DFT results

TiSn2SiO8 [Immm]
functional: MS2
remark: doubtful: it includes the strain energy of another functional's geometry
energy of mixing ΔE_mix (reference states: SnSiO4 and SnTiO4, both in space group Cmmm): 17.80 meV per atom